compound & case & theory & remark & result \\
\hline
hydrogen-terminated Si(001) 2×1 surface & band of the wag of BH2 bonded to Ge and Si (one mode per cell) at the reacting site after the step BH3(g) + H* → BH2* + H2(g) (at a surface Ge atom next to Si), 2.4 nm² cell & r2SCAN+rVV10 & not checked against measurements; the product may have lower forms & IR intensity per cell from the dynamic dipole normal to the surface 2.6 km/mol \\
bare Rh(111) & band of the Mo-F stretch of F bonded to Mo and Rh (mixed with the skeletal bend at Rh bonded to F and 9 Rh; the lower in wavenumber of 2 such; one mode per cell) at the reacting site after the step MoF6 → MoF5* + F*, 1.0 nm² cell & PBEsol & not checked against measurements; the product may have lower forms & IR intensity per cell from the dynamic dipole normal to the surface 0.1 km/mol \\
hydroxylated monoclinic HfO2(-111), with 2.3 terminal OH and 2.3 bridging OH per nm² & band of the O-H stretch of OH bonded to two Hf (3 modes per cell) at the reacting site before the step O-H* + O-Hf(OH)3* → (O)2Hf(OH)2* + H2O (earlier: HfCl4 binds at O-H and loses Cl as HCl, then H2O replaces the grafted group's Cl with OH, releasing HCl (three times)), 1.3 nm² cell & PBEsol & not checked against measurements & IR intensity per cell from the dynamic dipole normal to the surface 7.1 km/mol \\
otherwise H-terminated Si$_{0.75}$Ge$_{0.25}$(001)-(2×1) & band of the symmetric Si-H stretch of SiH3 bonded to Si (2 modes per cell) at the reacting site after the step Si2H6(g) → SiH3* + SiH3* (at the two atoms of one dimer (bare Si and bare Si)), 2.4 nm² cell & PBEsol & not checked against measurements; the product may have lower forms & IR intensity per cell from the dynamic dipole normal to the surface 29 km/mol \\
α-cristobalite SiO$_2$(101) slab bearing 4.9 single silanols (≡Si-OH) per square nanometer of surface & band of the O-H stretch of weakly hydrogen-bonded OH bonded to Si (the higher in wavenumber of 2 such; 2 modes per cell) at the reacting site before the step O-HfCl3* + O → O-HfOCl2* + Cl (earlier: HfCl4 binds at O-H and loses Cl as HCl), 1.6 nm² cell & r2SCAN+rVV10 & not checked against measurements & IR intensity per cell from the dynamic dipole normal to the surface 80 km/mol \\
Ge(100)-(2×1) with coadsorbed OH and H (one pair per dimer, all OH along one edge of the dimer row) & band of the N-C stretch of CH2 bonded to C and N (mixed with the C-C stretch of CH3 bonded to C; rock of CH3 bonded to C; 2 modes per cell) at the reacting site after the step O-H* + Hf(NEtMe)4 → O-Hf(NEtMe)3* + HNEtMe, 1.3 nm² cell & PBEsol & not checked against measurements; the product may have lower forms; rough, from few k-points & IR intensity per cell summed over both in-plane directions 160 km/mol \\
β-Si$_3$N$_4$(0001) (NH$_2$: 6.0 nm⁻², NH: 6.0 nm⁻²) & band of the wag of CH2 bonded to C and Ru (the higher in wavenumber of 2 such; one mode per cell) at the reacting site after the step Ru(dmbd)(CO)3 → Ru(dmbd)(CO)2* + CO (dmbd = 2,3-dimethylbutadiene), 1.5 nm² cell & r2SCAN+rVV10 & not checked against measurements; the product may have lower forms & IR intensity per cell from the dynamic dipole normal to the surface 0.0 km/mol \\
bare W(110) surface & band of the antisymmetric C-H stretch of CH3 bonded to C (2 modes per cell) at the reacting site after the step EtSH → SEt* + H* (EtSH dissociates at a bond to H), 1.1 nm² cell & rev-vdW-DF2 & not checked against measurements; the product may have lower forms & IR intensity per cell from the dynamic dipole normal to the surface 5.2 km/mol \\
bare Ir(111) surface & band of the antisymmetric Ru-O stretch of O bonded to Ir and Ru (one mode per cell) at the reacting site after the step RuO4 → RuO3* + O*, 1.0 nm² cell & PBEsol & not checked against measurements; the product may have lower forms & IR intensity per cell from the dynamic dipole normal to the surface 0.0 km/mol \\
a-InGaZnO$_4$ terminated by OH at an areal density of 6.9 nm⁻² & band of the Ga-F stretch of F bonded to Ga and W (mixed with the W-O stretch of OH bonded to Ga and W; one mode per cell) at the reacting site before the step O-WF5* + H2O → O-WF4(OH)* + HF (earlier: WF6 binds at O-H and loses F as HF), 1.2 nm² cell & rev-vdW-DF2 & not checked against measurements; one small patch, and a learned potential made the glass & IR intensity per cell from the dynamic dipole normal to the surface 6.9 km/mol \\
zinc-blende ZnS(110), with one H2S for each top Zn, a third of them split into SH and H & band of the S-H stretch of hydrogen-bonded SH2 bonded to Zn (the lower in wavenumber of 2 such; one mode per cell) at the reacting site after the step S-H* + SiMe3(NMe2) → S-SiMe3* + HNMe2, 1.2 nm² cell & PBEsol & not checked against measurements; the product may have lower forms; rough, from few k-points & IR intensity per cell summed over both in-plane directions 2900 km/mol \\
bare Mo(110) surface & band of the rock of CH3 bonded to N (mixed with the antisymmetric N-C stretch of CH3 bonded to N; the 4th highest in wavenumber of 4 such; one mode per cell) at the reacting site before the step NMe2* → MeN=CH2* + H* (earlier: NMe2 is adsorbed alone), 1.1 nm² cell & r2SCAN+rVV10 & not checked against measurements & IR intensity per cell from the dynamic dipole normal to the surface 0.0 km/mol \\